Simulation summary

Task: estimate the PBEsol result for the (210) surface of Sc3ZnN [Pm-3m].
Answer: surface energy 1.83 J/m^2

Task: estimate the r²SCAN result for the orthorhombic YB2C4 (011) surface [Cmmm].
Answer: surface energy 1.68 J/m^2

Task: estimate the r²SCAN+rVV10 result for the orthorhombic ZnInGeN3 (001) surface [C222_1].
Answer: surface energy 2.21 J/m^2

Q: What does r²SCAN+rVV10 give for the (12-1) surface of KNaSb2Se4 [P2/c]?
A: The surface energy is 0.32 J/m^2.

Task: estimate the r²SCAN result for the (110) surface of Cu3Zn [Pm-3m].
Answer: surface energy 1.68 J/m^2

Task: estimate the r²SCAN+rVV10 result for the triclinic Ga3OCl5 (101) surface [P-1].
Answer: surface energy 0.15 J/m^2

Q: What does PBEsol give for the tetragonal Pd4Ag3Cd (112) surface [I4/mmm]?
A: The surface energy is 1.51 J/m^2.

Q: What does r²SCAN give for the tetragonal RuAl3 (112) surface [I4/mmm]?
A: The surface energy is 0.98 J/m^2.

Q: What does r²SCAN+rVV10 give for the tetragonal RbIn5Te8 (310) surface [I-4m2]?
A: The surface energy is 0.46 J/m^2.

Q: What does r²SCAN give for the triclinic La2LuTh4N7 (21-1) surface [P1]?
A: The surface energy is 1.09 J/m^2.

Q: What does PBEsol give for the tetragonal K4AgAu (332) surface [I422]?
A: The surface energy is 0.10 J/m^2.

Q: What does r²SCAN give for the monoclinic Sc3Se2S2 (201) surface [C2/m]?
A: The surface energy is 0.57 J/m^2.